At the rev-vdW-DF2 level, the band of the rock of CH3 bonded to Si (mixed with the wag of SiH2 bonded to C and Ge; 2 modes per cell) at the reacting site after the step SiH3CH3(g) → SiH2CH3* + H* (at neighbouring atoms of two dimers in one row (bare Ge and bare Ge)) on bare Si(001)-2×1 (2.4 nm² cell) (remark: the product may have lower forms) shows an intensity-weighted harmonic frequency ΣI_iω_i/ΣI_i of 830 cm^-1.
At the r²SCAN+rVV10 level, the band of the bend of OH bonded to Si (mixed with the Si-O stretch of OH bonded to Si; motion of the slab's own bonds; the 4th highest in wavenumber of 4 such; one mode per cell) at the reacting site before the step O-H* + Hf(NEtMe)4 → O-Hf(NEtMe)3* + HNEtMe on amorphous SiO₂ with a surface OH density of 4.1 nm⁻² (1.5 nm² cell) (remark: such values missed their lab check in r2SCAN+rVV10; one small patch, and a learned potential made the glass; less sure, as it couples to atoms that were held) shows a ν̃_harm of 832 cm^-1.